{"formula": "tetragonal Sr2Au2Sb", "sg": "P4/mbm", "xc": "optB88-vdW", "theoretical band gap [eV]": 0.0}
{"formula": "orthorhombic BiF2Cl", "sg": "Cmcm", "case": "(001) facet, 7.2 Å film", "xc": "HSEsol", "theoretical band gap [eV]": 4.5}
{"formula": "monoclinic W2Se3Te", "sg": "Pm", "case": "two-dimensional (2D) nanosheet, 1 layer", "xc": "SOGGA", "remark": "doubtful: the gap is so narrow that the bands may be crossed or inverted", "theoretical band gap [eV]": 0.1}
{"formula": "tetragonal Y3Au2Ga", "sg": "P4/mmm", "case": "(110) facet, 5.0 Å film", "xc": "HSE06", "theoretical band gap [eV]": 0.0}
{"formula": "tetragonal RbNaSe", "sg": "P4/nmm", "case": "(100) facet, 4.8 Å film", "xc": "PBEsol", "theoretical band gap [eV]": 1.5}
{"formula": "monoclinic Rb2In2As2O", "sg": "C2/m", "xc": "HSE06", "theoretical band gap [eV]": 1.6}
{"formula": "rhombohedral In4P3Sb", "sg": "R3m", "xc": "r2SCAN+D3(BJ)+SOC", "theoretical band gap [eV]": 0.0}
{"formula": "tetragonal La3Cu4P4O2", "sg": "I4/mmm", "case": "(101) facet, 7.9 Å film", "xc": "r2SCAN", "theoretical band gap [eV]": 0.0}
{"formula": "tetragonal Sc2InAlN4", "sg": "P4/mmm", "xc": "HSE06", "theoretical band gap [eV]": 2.0}
{"formula": "orthorhombic NbVMo2Se6Te2", "sg": "Imm2", "xc": "TASK", "theoretical band gap [eV]": 0.0}
{"formula": "tetragonal Ti2IrGe2", "sg": "P4/mnc", "case": "(101) facet, 9.6 Å film", "xc": "LDA", "theoretical band gap [eV]": 0.0}
{"formula": "trigonal Cs2LaAgI6", "sg": "P-3m1", "xc": "PBEsol", "theoretical band gap [eV]": 2.3}
{"formula": "monoclinic Pd5Se", "sg": "C2/m", "xc": "vdW-DF2", "theoretical band gap [eV]": 0.0}
{"formula": "Ti5Te4", "sg": "I4/m", "case": "(110) surface, 7.1 Å film", "xc": "HSE06", "theoretical band gap [eV]": 0.0}
{"formula": "LaY2Sc2", "case": "(101) film, about 12 Å thick (on the ordered crystal's own axes)", "xc": "HSE06", "theoretical band gap [eV]": 0.0}
{"formula": "WNi3", "sg": "P63/mmc", "case": "(0001) surface, 8.4 Å film", "xc": "HSE06", "theoretical band gap [eV]": 0.0}
{"formula": "trigonal BaCa2RuFe2O9", "sg": "P3m1", "xc": "r2SCAN+rVV10", "theoretical band gap [eV]": 0.0}
{"formula": "hexagonal La2Cu2GeSn", "sg": "P-6m2", "case": "(11-20) facet, 4.4 Å film", "xc": "HSE06", "remark": "doubtful", "theoretical band gap [eV]": 0.5}
{"formula": "orthorhombic Rb3AuSn4", "sg": "Pmmn", "xc": "HSE06", "theoretical band gap [eV]": 1.0}
{"formula": "KNaTeBr6", "sg": "P312", "case": "(11-20) surface, 11.0 Å film", "xc": "HISS", "theoretical band gap [eV]": 2.2}
{"formula": "orthorhombic BaAg2VS4", "sg": "I222", "case": "(010) facet, 7.0 Å film", "xc": "HSE06", "remark": "doubtful", "theoretical band gap [eV]": 1.8}
{"formula": "orthorhombic LaCoGe2Si", "sg": "Fmm2", "xc": "PBEsol", "theoretical band gap [eV]": 0.0}
{"formula": "tetragonal Fe5Co2Pt2Ni", "sg": "P4mm", "case": "(110) facet, 3.8 Å film", "xc": "HSE06", "theoretical band gap [eV]": 0.0}
{"formula": "orthorhombic CuSn2", "sg": "Pnma", "case": "(100) facet, 5.3 Å film", "xc": "HSE06", "theoretical band gap [eV]": 0.0}